formula	case	method	remark	result
CCN adsorbed on the Ru(10-15) surface	-	rev-vdW-DF2	-	shortest bond from adsorbate C to surface Ru 1.96 Å; shortest bond from adsorbate N to surface Ru 2.16 Å; C-C bond length within the adsorbate 1.34 Å; C-N bond length within the adsorbate 1.25 Å
pyrrole adsorbed on bare RuAl(110)	coverage 1.00 per nm², intact	r2SCAN+rVV10	-	shortest bond from adsorbate C to surface Ru 2.17 Å; shortest bond from adsorbate N to surface Al 2.03 Å; largest change in C-N bond length on adsorption 0.115 Å; largest change in C-C bond length on adsorption 0.059 Å; largest change in N-H bond length on adsorption 0.013 Å
chd adsorbed on Ru/Si-terminated CsCl-type RuSi(110)	chd: 1,3-cyclohexadiene	rev-vdW-DF2	-	shortest bond from adsorbate C to surface Ru 2.30 Å; longest C-C bond length within the adsorbate 1.55 Å
aniline adsorbed on bare RuO2(110)	coverage 0.85 per nm², intact	r2SCAN+rVV10	the slab's magnetism is unchecked; the slab's magnetism is probably much exaggerated	shortest bond from adsorbate C to surface Ru 2.62 Å; shortest bond from adsorbate N to surface Ru 2.20 Å; shortest hydrogen bond (N-H···O, from the adsorbate's H to the acceptor) 2.06 Å; largest change in C-N bond length on adsorption 0.040 Å; largest change in N-H bond length on adsorption 0.021 Å; largest change in C-C bond length on adsorption 0.014 Å